Simulation summary

* In2Sn7 [P-31m], (10-11) surface, 8.5 Å film: vdW-DF-cx (remark: doubtful: it includes the strain energy of another functional's geometry) specific surface energy 0.59 J/m²
* Rh3Ru(0001) [P63/mmc], film thickness 8.6 Å: PET-OMat-S (machine-learned potential) specific surface energy 2.15 J/m²
* Hf2NNiZn(100) [P4/nmm], film thickness 8.5 Å: r²SCAN+SOC (remark: doubtful: it includes the strain energy of another functional's geometry) specific surface energy 1.77 J/m²
* hafnium germanate(110) [I41/amd], film thickness 11.8 Å: DFT (r2SCAN) specific surface energy 1.36 J/m²
* BaPtZn3 [Cmc21], (010) surface, 18.0 Å film: vdW-DF-C09 (remark: doubtful: it includes the strain energy of another functional's geometry) specific surface energy 1.07 J/m²
* Nb10Ta(001) [C2/m], film thickness 14.1 Å: DFT (PBEsol) specific surface energy 2.60 J/m²
* MgPd3Au3 [P63/m], (10-11) surface, 7.6 Å film: DFT (r2SCAN) specific surface energy 1.45 J/m²
* SiV5(100) [Cmmm], film thickness 6.1 Å: SevenNet-0 (machine-learned potential) specific surface energy 2.57 J/m²
* Mn8Si(110) [I4/mmm], film thickness 15.6 Å: DFT (PBEsol) (remark: doubtful) specific surface energy 3.27 J/m²
* Ir3Ni(110) [P4/mmm], film thickness 7.6 Å: r²SCAN+rVV10 specific surface energy 3.56 J/m²
* Cl4Cs2Mg(100) [I4/mmm], film thickness 10.1 Å: MS-PBEl specific surface energy 0.13 J/m²
* F4LiMn(110) [P21/c], film thickness 8.5 Å: WC (remark: doubtful: it includes the strain energy of another functional's geometry) specific surface energy 0.60 J/m²